Task: estimate the B2GP-PLYP-D3(BJ)//ωB97X-D3(BJ) result for the gas-phase ion-pair formation e⁻ + dmae → (CH3)2NCH2CH2⁺ (rearranged) + O⁻ + e⁻ (parent molecule: 2-dimethylaminoethoxyl radical) (remark: not checked against measurements).
Answer: thermochemical threshold energy at 0 K 7.08 eV

Q: What does r2SCAN-D4//ωB97X-D3(BJ) give for the gas-phase dissociative electron attachment e⁻ + GeH2(NMe3) → GeH(NMe3) + H⁻ (remark: not checked against measurements)?
A: The thermochemical threshold energy at 0 K is 2.26 eV.

Task: estimate the CCSD(T)//ωB97X-D3(BJ) result for the gas-phase dissociative electron attachment e⁻ + AlMeCl2 → AlCl2 + CH3⁻ (remark: not checked against measurements).
Answer: thermochemical threshold energy at 0 K 3.53 eV

Task: estimate the r2SCAN-D4//ωB97X-D3(BJ) result for the gas-phase dissociative ionization e⁻ + SnH2Me → SnHMe⁺ (rearranged) + H + 2 e⁻ (remark: not checked against measurements).
Answer: thermochemical threshold energy at 0 K 9.33 eV